Simulation summary

Crystal  System  Functional  Remark  Result
the reaction Rh(CF3C(O)CC(CF3)O)(CO)2* → Rh(CO)2* + CF3C(O)CC(CF3)O* on Rh(100)  -  harmonic transition-state theory on RPBE//rev-vdW-DF2  only an estimate, as no saddle converged  log10 k_fwd (s⁻¹) at 200 °C 6.3; log10 k_fwd (s⁻¹) at 300 °C 7.5; log10 k_fwd (s⁻¹) at 400 °C 8.2; lg(k_rev/s⁻¹) at 300 °C, site-normalised, unit coverages 2.1
reaction Ir(CH2CHCHCH2)(Cp)* → Ir(CH2CHCHCH2)* + (Cp)* on Ir(100)  -  harmonic transition-state theory on rev-vdW-DF2  this method missed its lab check on barriers; no saddle was found on the path  log10 k_fwd (s⁻¹) at 200 °C 10.4; log10 k_fwd (s⁻¹) at 300 °C 10.9; log10 k_fwd (s⁻¹) at 400 °C 11.3; lg(k_rev/s⁻¹) at 300 °C, site-normalised, unit coverages -26.7; log10 of the fraction of gas-phase collisions with the surface that lead to reaction at 300 °C 0.0
reaction Mo(CH2CHCH2)Cp(CO)2* → Mo(CH2CHCH2)(CO)2* + (Cp)* on Mo(321) precovered with 1.8 CH2CHCH2 per nm²  1.67 nm² surface supercell  harmonic transition-state theory on r2SCAN+rVV10//rev-vdW-DF2  the same calculation in rev-vdW-DF2 missed its lab check on clean surfaces' barriers; the layer rearranges into a higher form than its reference, and a lower one may exist; an adsorbate's ring lies on the surface, and has nearly left its metal; the search may have missed a lower arrangement of the layer; may be too fast, as any rise to the separated fragments isn't counted  log10 k_fwd (s⁻¹) at 200 °C 6.1; log10 k_fwd (s⁻¹) at 300 °C 7.3; log10 k_fwd (s⁻¹) at 400 °C 8.2
reaction Ni(Me-amd)2* → Ni(CH3NC(CH3)NCH2)(Me-amd)* + H* on Al/Ni-terminated NiAl(110) precovered with 12.2 Al per nm²  1.64 nm² cell, Me-amd: N,N'-dimethylacetamidinate  harmonic transition-state theory on optB88-vdW//rev-vdW-DF2  the same calculation in rev-vdW-DF2 missed its lab check on clean surfaces' barriers; the surface itself rearranges; an adsorbed state may be short-lived; may be too fast, as any rise to the separated fragments isn't counted  log10 k_fwd (s⁻¹) at 200 °C -3.9; log10 k_fwd (s⁻¹) at 300 °C -0.9; log10 k_fwd (s⁻¹) at 400 °C 1.3